DFT results

According to DFT (r2SCAN), substitutional Pt paired with substitutional Se in silicon (net spin 0 μB at charge +2 and 1 μB at charge +1) (remark: such values missed their lab check) has a free-to-bound emission linewidth at 0 K (electron capture in charge state +2) of 0.06 eV.